DFT results

Crystal, Symmetry, Case, Method, Remark, Calculated band gap [eV], experimental value
NbTaK2O6, R3m, -, HSE, -, 3.6, KTa0.5Nb0.5O3 (alloy): band gap 3.6 eV
lithium iridate, C2/m, -, HSE06@PBE, "doubtful: the step to a band edge, which was taken from another method's bands, may not hold here", 1.7, -
PtCrO2, C2/m, -1% biaxial strain parallel to (010), GGA-PBEsol, -, 0.0, -
zinc-blende ZnTe, -, -, B3LYP, -, 2.2, "band gap 2.28 eV (cubic, 300 K, direct)"